DFT results

| Crystal | Space group | Case | Method | Workfunction [eV] |
|---|---|---|---|---|
| NiScP(100) surface | Pnma, no. 62 | 9.4 Å film | DFT (LDA) | 4.44 |